Zn2MgO3 [P3m1], P = 8 GPa
functional: DFT-r2SCAN
hole mass (harmonic mean over directions): 0.758 m_e

NaSb2NbO6 [P4mm], P = 2 GPa
functional: r²SCAN+rVV10
hole mass (harmonic mean over directions): 1.047 m_e

AlF3 [Pm-3m], -3% equibiaxial strain in (001), other strain components zero
functional: DFT-r2SCAN
remark: doubtful
hole mass (harmonic mean over directions): 2.422 m_e

Zr2GeSiO8 [P-4m2], biaxial ε_∥ = -1.5%, (100) plane
functional: DFT-PBEsol
remark: doubtful
hole mass (harmonic mean over directions): 2.748 m_e

T1-phase NbNaO3 [Cmcm], biaxial ε_∥ = -1.5%, (001) plane
functional: DFT-PBEsol
remark: doubtful
hole mass (harmonic mean over directions): 1.739 m_e

KCsGe2Cl6 [P4/mmm]
functional: DFT-PBE
hole mass (harmonic mean over directions): 0.063 m_e

HgCs2Te2 [Pbam]
functional: DFT-r2SCAN
remark: doubtful
hole mass (harmonic mean over directions): 1.959 m_e

AlGaMgO4 [Imma], under uniaxial strain of -2.4% in the [100] direction
functional: DFT-PBEsol
remark: doubtful
hole mass (harmonic mean over directions): 1.843 m_e

GaInZn3O6 [R3m]
functional: DFT-PBE
remark: doubtful: the differences between the cells may be largely numerical noise or rounding
hole mass (harmonic mean over directions): 0.899 m_e

GaAlInSc2N5 [Cm]
functional: DFT-PBE
hole mass (harmonic mean over directions): 0.496 m_e

NaBiCl4, sheet
functional: DFT-PBE
hole mass (harmonic mean over directions): 2.318 m_e

Ti2ZrBa3O9 [Pmm2], [100]–[010] shear strain: +1.12%
functional: DFT-r2SCAN
remark: doubtful: the cell may not be fully relaxed
hole mass (harmonic mean over directions): 1.348 m_e
energy relative to the unstrained cell: 0.589 meV/atom
shear stress: 1.245 GPa

Al2LuLaO6 [Imm2]
functional: DFT-PBE
remark: doubtful
hole mass (harmonic mean over directions): 0.996 m_e

ordered Ga0.4Al0.6Sb [Imm2]
functional: DFT-r2SCAN
hole mass (harmonic mean over directions): 0.146 m_e

AuCNS [P63mc]
functional: DFT-PBE
hole mass (harmonic mean over directions): 0.604 m_e

AlIn2Sc2N5 [C2/m]
functional: mBJ
hole mass (harmonic mean over directions): 0.775 m_e

ZrMg4SiO8 [C2/m]
functional: DFT-r2SCAN
remark: doubtful
hole mass (harmonic mean over directions): 3.264 m_e

AlGa2YO6 [R3]
functional: DFT-PBEsol
remark: doubtful
hole mass (harmonic mean over directions): 2.442 m_e

K6Si2O7 [P21/c], under uniaxial strain of +0.8% in the [010] direction
functional: DFT (LDA)
remark: doubtful
hole mass (harmonic mean over directions): 8.001 m_e

Cd2As3I [C2/c], biaxial ε_∥ = +1.5%, (001) plane
functional: DFT-PBE
hole mass (harmonic mean over directions): 0.498 m_e

TiSiO4 [P2], +4.5% shear strain between [100] and [001]
functional: DFT-r2SCAN
remark: doubtful
hole mass (harmonic mean over directions): 2.579 m_e

Cs2PtC2 [P-3m1]
functional: TPSS
remark: doubtful
hole mass (harmonic mean over directions): 0.394 m_e

Ag2MgSiO4 [I-4]
functional: DFT-PBEsol
remark: doubtful
hole mass (harmonic mean over directions): 2.284 m_e

In2Na3F5 [I4/mmm]
functional: PW91
hole mass (harmonic mean over directions): 1.653 m_e